Simulation summary

4H-carborundum, complex formed by a Mg-for-Si substitution and a vanadium-for-Si substitution, 4H, Q = -1, Si–C bonds of 1.88–1.89 Å (4 bonds) at one Si site and 1.89–1.90 Å (4 bonds) at the other | r2SCAN (remark: such values missed their lab check) | initial-state C 1s binding-energy shift from the perfect crystal (one atom 1.2 Å from the defect's centre): -0.56 eV | initial-state C 1s binding-energy shift from the perfect crystal (one atom 2.1 Å from the defect's centre): -0.28 eV | initial-state C 1s binding-energy shift from the perfect crystal (mean over 2 atoms 2.6 Å from the defect's centre): -1.63 eV | initial-state Si 2p binding-energy shift from the perfect crystal (mean over 2 atoms 2.7 Å from the defect's centre): -0.59 eV | initial-state C 1s binding-energy shift from the perfect crystal (mean over 2 atoms 3.1 Å from the defect's centre): -0.10 eV | initial-state C 1s binding-energy shift from the perfect crystal (one atom 3.5 Å from the defect's centre): -1.50 eV